compound; case; method; remark; result
regular Si–Si bond near the Si(001)/Si4O5N2 interface; 0.1 Å into the amorphous Si4O5N2 from interface 2, total charge 0, reaction: Si-Si + H2 → Si-H + H-Si; r²SCAN; "one path at one site in one model; more than one step, with one saddle converged; not checked against measurements"; E_TS relative to neutral site + H2(g) 2.31 eV
an O vacancy near the interface of amorphous SiO2 on amorphous InGaZnO4 (model 2); 2.1 Å into the amorphous InGaZnO4 from interface 2, total charge 0, reaction: the O vacancy + H2 → 2 H on its cations; HISS; "one path at one site in one model; the H2 is bound to the site; not checked against measurements"; "E_TS relative to neutral site + H2(g) 1.33 eV; E_FS relative to neutral site + H2(g) -0.26 eV"
O vacancy near the interface of monoclinic HfO2 with its (001) face on amorphous SiO2; 5.9 Å into the monoclinic HfO2 from interface 1, total charge 0, reaction: among the atoms of the O vacancy + H2, a step that breaks Hf-H, Hf-H and Hf-H and forms Hf-H and Hf-H; HSE; "one path at one site in one model; a more direct path may be much lower; not checked against measurements"; E_TS relative to neutral site + H2(g) -0.63 eV
oxygen vacancy near the a-Al2O3/a-InGa3Zn2O8 interface; 0.8 Å into the amorphous InGa3Zn2O8 from interface 2, total charge 0, reaction: the O vacancy + H2 → 2 H on its cations; HSE; "one path at one site in one model; not checked against measurements"; "E_TS relative to neutral site + H2(g) 1.01 eV; E_FS relative to neutral site + H2(g) -0.43 eV"
an O vacancy near the interface of amorphous Al2O3 on bixbyite In2O3(001); 7.3 Å into the bixbyite In2O3 from interface 1, total charge 0, reaction: the O vacancy + H2 → 2 H on its cations; HISS; "one path at one site in one model; an end point may not be fully relaxed; may include a change elsewhere in the stack; not checked against measurements"; "E_TS relative to neutral site + H2(g) 1.89 eV; E_FS relative to neutral site + H2(g) 0.18 eV"
regular Si-N bond near the interface of nitrided SiO2 on the polar faces of 4H-SiC; 0.3 Å into the amorphous SiO2 from interface 1, the Si face, (0001), of 4H-SiC against nitrided SiO2, total charge 0, reaction: Si-N + H2 → Si-H + H-N; r2SCAN+rVV10; "one path at one site in one model; more than one step, with one saddle converged; not checked against measurements"; E_TS relative to neutral site + H2(g) 2.37 eV
a regular Si-Ge bond near the interface of SiO2 on Ge(001); 0.2 Å into the amorphous SiO2 from interface 2, total charge 0, reaction: Si-Ge + H2 → Si-H + H-Ge; r2SCAN+rVV10; "one path at one site in one model; not checked against measurements"; "E_TS relative to neutral site + H2(g) 2.04 eV; E_FS relative to neutral site + H2(g) 0.78 eV"
O-vacancy defect near the Hf0.5Zr0.5O2(100) (orthorhombic)/SiO2 (amorphous) interface; 0.7 Å into the orthorhombic Hf0.5Zr0.5O2 from interface 1, total charge 0, reaction: the O vacancy + H2 → 2 H on its cations; RPBE; "one path at one site in one model; the H2 is bound to the site; a doubtful saddle; no saddle lies above both ends; more than one step, with one saddle converged; not checked against measurements"; E_TS relative to neutral site + H2(g) 0.99 eV
oxygen vacancy near the SiO2/Si(001) interface; 0.0 Å into the Si from interface 1, total charge 0, reaction: Si-Si + H2 → Si-H + H-Si; HSE; "one path at one site in one model; not checked against measurements"; E_TS relative to neutral site + H2(g) 2.35 eV
a regular Hf-O bond near the interface of amorphous HfO2 on amorphous InGaZn4O7; 0.9 Å into the amorphous HfO2 from interface 1, total charge 0, reaction: Hf-O + H2 → Hf-H + H-O; HSE; "one path at one site in one model; not checked against measurements"; "E_TS relative to neutral site + H2(g) 1.36 eV; E_FS relative to neutral site + H2(g) 0.42 eV"
regular Al-O bond near the interface of amorphous Al2O3 on β-Ga2O3(-201); 1.7 Å into the amorphous Al2O3 from interface 1, total charge 0, reaction: among the atoms of Al-O + H2, a step that breaks Al-O and forms Al-H; r²SCAN; "one path at one site in one model; a more direct path may be much lower; an end point may not be fully relaxed; not checked against measurements"; E_TS relative to neutral site + H2(g) 2.56 eV
single sulfur vacancy close to the hBN/1L MoS2 heterointerface; 1.5 Å into the monolayer MoS2 from interface 1, total charge 0, reaction: the S vacancy + H2 → 2 H on its cations; r2SCAN+rVV10; "one path at one site in one model; may include a change elsewhere in the stack; a lower spin state wasn't relaxed; not checked against measurements"; E_TS relative to neutral site + H2(g) 0.67 eV